crystal  symmetry  method  result
LiLuW2O8  P2/c  DFT-r2SCAN  density 7.89 g/cm³; energy above competing phases -25 meV/atom; cohesive energy 6.45 eV/atom
La12Bi3NbO28  C2/m  r2SCANh  volume 15.7 Å³/atom
Na15AgPt8H16F64  C2  DFT-r2SCAN  formation energy -2.08 eV/atom
D019 Fe3Ga  P63/mmc  DFT-r2SCAN  net magnetic moment 1.84 μB/atom